{"compound": "monoclinic NaNiO2", "system": "(10-1) surface", "method": "GGA-PBEsol", "work function φ [eV]": 3.92}